TiIrRhGa intermetallic (space group F-43m)
functional: DFT (r2SCAN)
enthalpy of formation: -0.9 eV atom⁻¹

lithium strontium arsenide (Li4SrAs2) (space group R-3m)
functional: DFT (PBEsol)
enthalpy of formation: -0.9 eV atom⁻¹

VRhGa (space group I4mm)
functional: hybrid DFT (HSE06)
enthalpy of formation: -0.6 eV atom⁻¹

BiInS3 (space group Cmc21)
functional: r²SCAN+D3(BJ)-ATM+SOC
enthalpy of formation: -0.6 eV atom⁻¹